Simulation summary

crystal	system	method	remark	W-F distance in the transition state (breaking bond) [Å]	F-Si distance in the transition state (forming bond) [Å]	magnitude of the transition state's imaginary frequency (rigid slab) [cm-1]	net Bader charge on the adsorbate in the transition state [e]	zero-point correction to the forward barrier [eV]
reaction WOF4* + Si* → WOF3* + SiF* on Si-terminated tetragonal WSi2(112) precovered with 12.9 O per nm²	1.24 nm² cell	rev-vdW-DF2	the barrier may be too high, as the path starts above the reactants' lowest state; the surface itself rearranges; the layer rearranges into a higher form than its reference, and a lower one may exist; may include a further rebuilding of the surface	1.98	2.19	107	-0.23	-0.02